Within HISS, an As vacancy near the interface of Al2O3 on In-terminated InAs(001) (8.2 Å into the InAs from interface 2, the lower cation-terminated (001) face of InAs against Al2O3, at a site bonded to 4 In) (remark: one site in one model; a metastable level in HSE06; the same calculation in HSE06 missed its lab check) is found to have a (+3/+2) charge transition level above the VBM of InAs of 0.42 eV.
Within TASK, As on In's site near the interface of HfO2 on In-terminated InAs(001) (0.9 Å into the InAs from interface 2, the lower cation-terminated (001) face of InAs against HfO2, at a site bonded to 2 As + 2 O) (remark: one site in one model; one charge is only metastable; the same calculation in HSE06 missed its lab check) is found to have a (+2/+1) charge transition level above the VBM of InAs of 0.65 eV.